Calculated properties

The band of the symmetric C-H stretch of CH3 bonded to Si (one mode per cell) at the reacting site after the step SiH3CH3(g) → SiH2CH3* + H* (at the two atoms of one dimer (bare Ge and bare Ge)) on Si(001)-(2×1):H surface (termination intact outside the sites involved) (supercell cross-section 2.4 nm²) was studied in rev-vdW-DF2 (remark: not checked against measurements; the product may have lower forms), where its per-cell infrared absorption intensity for light polarized normal to the surface equals 0.4 km/mol.